Crystal & Method & Remark & Result \\
\hline
dissociation of adsorbed Ru(cyclo[CH2CHCHCHCHCH])(CO)3 into Ru(CO)3* and cyclo[CH2CHCHCHCHCH]* on Ru(0001) & harmonic transition-state theory on r2SCAN+rVV10//rev-vdW-DF2 & the same calculation in rev-vdW-DF2 missed its lab check on barriers; the saddle is mainly another motion than the bond's breaking & log10 of the forward rate constant in s⁻¹ (200 °C) 11.7; log10 of the forward rate constant in s⁻¹ (300 °C) 12.0; log10 of the forward rate constant in s⁻¹ (400 °C) 12.2; log10 of the backward rate constant in s⁻¹ (300 °C, per site at unit coverages) 2.7 \\
reaction NbH3(cyclo[CCHCHCHCH])(Cp)* → NbH3(Cp)* + cyclo[CCHCHCHCH]* on Si-terminated NbSi2(10-12) & harmonic transition-state theory on r2SCAN+rVV10//rev-vdW-DF2 & the same calculation in rev-vdW-DF2 missed its lab check on barriers & log10 of the forward rate constant in s⁻¹ (200 °C) -0.6; log10 of the forward rate constant in s⁻¹ (300 °C) 2.0; log10 of the forward rate constant in s⁻¹ (400 °C) 3.8 \\